With r2SCAN+rVV10, we obtain for C28H26CuN4O10 (P-1, No. 2) a Cu magnetic moment of 0.67 Bohr magnetons.